First-principles data

compound & space group & theory & result \\
\hline
AgAuZn$_4$ & F-43m & r2SCAN meta-GGA & Re(ε) at 633 nm -3.7; ε″(633 nm) 39 \\
CaIrZnSi2 & I-4m2 & r2SCAN meta-GGA & EFG tensor eigenvalue V$_{zz}$ for Ca -0.48 ×10²¹ V/m²; asymmetry parameter of the electric field gradient at Ca 0.00; Ca quadrupolar coupling magnitude 0.472 MHz; highest-frequency Ca NQR line 0.101 MHz; EFG tensor eigenvalue V$_{zz}$ for Zn 0.70 ×10²¹ V/m²; asymmetry parameter of the electric field gradient at Zn 0.00 \\
PdVF$_6$ & P-1 & r2SCAN+U & electron DOS effective mass 5.1 mₑ; effective conduction band density of states (300 K) 2.9e+20 per cm³; energy separation to the next conduction band of the same spin 0.13 eV; effective hole mass 6.3 mₑ; m$_h$* (DOS) 6.7 mₑ; valence band effective density of states N$_v$ at 300 K 4.4e+20 per cm³ \\
Bi$_3$InTe$_6$ & Cmc2$_1$ & r2SCAN+rVV10 shifted to the HSE06 gap & refractive index n (λ → ∞) 4.55; electronic part of the relative permittivity (ε$_{el}$) 20.7; n(589 nm) 5.18; zero-frequency electronic birefringence Δn(0) 0.430; birefringence at 589 nm 0.448; energy at which direct absorption first reaches 1 per micrometre 0.94 eV \\
NaAgPuBr6 & P-31c & r2SCAN+U & net magnetic moment μ 0.44 μB per atom \\
Ba7Hf(BO3)6 & R-3 & r2SCAN meta-GGA & bulk elastic modulus 60 GPa \\
Na$_3$Tl$_4$AgI$_8$ & R-3m & r2SCAN+rVV10 & ΔE$_{hull}$ 33 meV atom⁻¹; cohesive energy (E$_{coh}$) 2.65 eV atom⁻¹; density 5.74 g/cm3; formation energy with SOC -0.873 eV atom⁻¹ \\
Ta$_2$NiAl$_3$ & R-3m & r2SCAN meta-GGA & absorptive part ε$_2$ of the interband dielectric function averaged from 800 to 2500 nm 31 \\
K2LiU2S6 & C2/m & r2SCAN+rVV10 & μ_U 1.56 μ_B \\
TlHgZrF$_7$ & Cmcm & r2SCAN shifted to the HSE06 gap & refractive index n (λ → ∞) 1.64; electronic part of the relative permittivity (ε$_{el}$) 2.70; n(589 nm) 1.66; zero-frequency electronic birefringence Δn(0) 0.018; birefringence at 589 nm 0.021; Abbe number 45 \\
KNbWO$_6$ & Ima2 & r2SCAN meta-GGA & CBM effective mass 4.70 mₑ \\
PtAsP & P2$_1$3 & r2SCAN + spin-orbit coupling & valence-band spin splitting 50 meV; spin splitting of the conduction band 0.00 meV \\
NiPdSi$_2$ & P2$_1$/m & r2SCAN meta-GGA & mean Bader effective charge Q$_B$ of Ni -0.39 e; mean Bader effective charge Q$_B$ of Pd -0.71 e; mean Bader effective charge Q$_B$ of Si 0.55 e \\
SrBi$_4$Si$_3$O$_{13}$ & P6$_3$ & r2SCAN + spin-orbit coupling & SOC-corrected r2SCAN band gap 3.48 eV \\
ZrPd2Zn3 & P6/mmm & r2SCAN meta-GGA & wavelength of the dip in R(λ) 390 nm; dip reflectance 41 % \\
C10H19Br2N3 & P21 & r2SCAN + spin-orbit coupling & valence-band spin splitting 56 meV; spin splitting of the conduction band 0.00 meV \\